First-principles data

crystal; symmetry; case; theory; remark; Si-29 contact hyperfine constant [MHz]; b(²⁹Si) (A∥ = a + 2b) [MHz]
diamond cubic Si; Fd-3m, #227; Cd substitutional, charge 0, spin 1, about C3v symmetry, nucleus: Si with 4 Si at 2.33 to 2.36 Å, 4.71 Å from the atom with the most spin, mean of 3 alike; hybrid DFT (HSE06); "the ground state is unsure; the isotropic part lacks core polarization"; -2.14; -1.04